DFT results

the gas-phase reaction InMe(OH)2 → In(OH)2 + Me was studied in a collision-limit estimate on r²SCAN-D4//PBE0-D3(BJ) (remark: not checked against measurements), where its log10 of an upper bound on the high-pressure rate constant in s⁻¹ (200 °C) equals -7.9, its log10 of an upper bound on the high-pressure rate constant in s⁻¹ (300 °C) equals -3.4 and its log10 of an upper bound on the high-pressure rate constant in s⁻¹ (400 °C) equals -0.3.

the gas-phase reaction PbEt4 → PbEt3 + Et was studied in a collision-limit estimate on r²SCAN-D4//PBE0-D3(BJ) (remark: not checked against measurements), where its log10 of an upper bound on the high-pressure rate constant in s⁻¹ (200 °C) equals -0.6, its log10 of an upper bound on the high-pressure rate constant in s⁻¹ (300 °C) equals 2.9 and its log10 of an upper bound on the high-pressure rate constant in s⁻¹ (400 °C) equals 5.4.

Within a collision-limit estimate on ωB97M(2)//PBE0-D3(BJ), the gas-phase reaction TiCl3Br → TiCl2Br + Cl (remark: not checked against measurements) is found to have a log10 of an upper bound on the high-pressure rate constant in s⁻¹ (200 °C) of -24.5, a log10 of an upper bound on the high-pressure rate constant in s⁻¹ (300 °C) of -17.2 and a log10 of an upper bound on the high-pressure rate constant in s⁻¹ (400 °C) of -12.1.

the gas-phase reaction BaCl2 → BaCl + Cl was studied in a collision-limit estimate on PBE0-D3(BJ) (remark: not checked against measurements), where its log10 of an upper bound on the high-pressure rate constant in s⁻¹ (200 °C) equals -37.4, its log10 of an upper bound on the high-pressure rate constant in s⁻¹ (300 °C) equals -28.1 and its log10 of an upper bound on the high-pressure rate constant in s⁻¹ (400 °C) equals -21.6.

Within a collision-limit estimate on PBE0-D3(BJ), the gas-phase reaction ZrEt(NMe2)3 → ZrEt(NMe2)2 + NMe2 (remark: not checked against measurements) is found to have a log10 of an upper bound on the high-pressure rate constant in s⁻¹ (200 °C) of -20.0, a log10 of an upper bound on the high-pressure rate constant in s⁻¹ (300 °C) of -13.1 and a log10 of an upper bound on the high-pressure rate constant in s⁻¹ (400 °C) of -8.2.

Within a collision-limit estimate on r²SCAN-D4//PBE0-D3(BJ), the gas-phase reaction Zn(OiPr)2 → Zn(OiPr) + OiPr (remark: not checked against measurements) is found to have a log10 of an upper bound on the high-pressure rate constant in s⁻¹ (200 °C) of -17.6, a log10 of an upper bound on the high-pressure rate constant in s⁻¹ (300 °C) of -11.1 and a log10 of an upper bound on the high-pressure rate constant in s⁻¹ (400 °C) of -6.5.

the gas-phase reaction LaCp2(SiMe3) → LaCp2 + SiMe3 was studied in a collision-limit estimate on PBE0-D3(BJ) (remark: not checked against measurements), where its log10 of an upper bound on the high-pressure rate constant in s⁻¹ (200 °C) equals -5.5, its log10 of an upper bound on the high-pressure rate constant in s⁻¹ (300 °C) equals -1.2 and its log10 of an upper bound on the high-pressure rate constant in s⁻¹ (400 °C) equals 1.7.

Within a collision-limit estimate on r²SCAN-D4//PBE0-D3(BJ), the gas-phase reaction ReCp(CO)2(PMe3) → ReCp(CO)(PMe3) + CO (remark: not checked against measurements; a ground state's spin is unsure) is found to have a log10 of an upper bound on the high-pressure rate constant in s⁻¹ (200 °C) of -18.5, a log10 of an upper bound on the high-pressure rate constant in s⁻¹ (300 °C) of -12.0 and a log10 of an upper bound on the high-pressure rate constant in s⁻¹ (400 °C) of -7.5.

Within a collision-limit estimate on ωB97M-V//PBE0-D3(BJ), the gas-phase reaction BiH2(nPr) → BiH2 + nPr (remark: not checked against measurements) is found to have a log10 of an upper bound on the high-pressure rate constant in s⁻¹ (200 °C) of -2.1, a log10 of an upper bound on the high-pressure rate constant in s⁻¹ (300 °C) of 1.6 and a log10 of an upper bound on the high-pressure rate constant in s⁻¹ (400 °C) of 4.1.

Within a collision-limit estimate on ωB97M-V//PBE0-D3(BJ), the gas-phase reaction ReCp(CO)2(NH3) → ReCp(CO)(NH3) + CO (remark: not checked against measurements) is found to have a log10 of an upper bound on the high-pressure rate constant in s⁻¹ (200 °C) of -10.2, a log10 of an upper bound on the high-pressure rate constant in s⁻¹ (300 °C) of -5.2 and a log10 of an upper bound on the high-pressure rate constant in s⁻¹ (400 °C) of -1.7.

Within a collision-limit estimate on PBE0-D3(BJ), the gas-phase reaction W(CO)5(N2) → W(CO)4(N2) + CO (remark: not checked against measurements) is found to have a log10 of an upper bound on the high-pressure rate constant in s⁻¹ (200 °C) of -2.8, a log10 of an upper bound on the high-pressure rate constant in s⁻¹ (300 °C) of 0.9 and a log10 of an upper bound on the high-pressure rate constant in s⁻¹ (400 °C) of 3.5.

Within a collision-limit estimate on ωB97M(2)//PBE0-D3(BJ), the gas-phase reaction Ru(dmamp)2 → Ru(dmamp) + dmamp (dmamp: 1-dimethylamino-2-methyl-2-propoxo) (remark: not checked against measurements; a ground state's spin is unsure) is found to have a log10 of an upper bound on the high-pressure rate constant in s⁻¹ (200 °C) of -36.1, a log10 of an upper bound on the high-pressure rate constant in s⁻¹ (300 °C) of -25.9 and a log10 of an upper bound on the high-pressure rate constant in s⁻¹ (400 °C) of -18.8.

Within a collision-limit estimate on PBE0-D3(BJ), the gas-phase reaction Mo(iPr)Cl5 → MoCl5 + iPr (remark: not checked against measurements; at the collision or kT/h limit) is found to have a log10 of an upper bound on the high-pressure rate constant in s⁻¹ (200 °C) of 13.0 and a log10 of an upper bound on the high-pressure rate constant in s⁻¹ (300 °C) of 13.1.

the gas-phase reaction SiF3(OMe) → SiF2(OMe) + F was studied in a collision-limit estimate on PBE0-D3(BJ) (remark: not checked against measurements), where its log10 of an upper bound on the high-pressure rate constant in s⁻¹ (200 °C) equals -54.4, its log10 of an upper bound on the high-pressure rate constant in s⁻¹ (300 °C) equals -41.8 and its log10 of an upper bound on the high-pressure rate constant in s⁻¹ (400 °C) equals -32.9.

Within a collision-limit estimate on CCSD(T)//PBE0-D3(BJ), the gas-phase reaction Si(NMe2)3(NEtMe) → Si(NMe2)3 + NEtMe (remark: not checked against measurements) is found to have a log10 of an upper bound on the high-pressure rate constant in s⁻¹ (200 °C) of -24.5, a log10 of an upper bound on the high-pressure rate constant in s⁻¹ (300 °C) of -16.5 and a log10 of an upper bound on the high-pressure rate constant in s⁻¹ (400 °C) of -10.9.

the gas-phase reaction [SnF4]2 → 2 SnF4 was studied in a collision-limit estimate on r²SCAN-D4//PBE0-D3(BJ) (remark: not checked against measurements), where its log10 of an upper bound on the high-pressure rate constant in s⁻¹ (200 °C) equals 8.3, its log10 of an upper bound on the high-pressure rate constant in s⁻¹ (300 °C) equals 9.9 and its log10 of an upper bound on the high-pressure rate constant in s⁻¹ (400 °C) equals 11.1.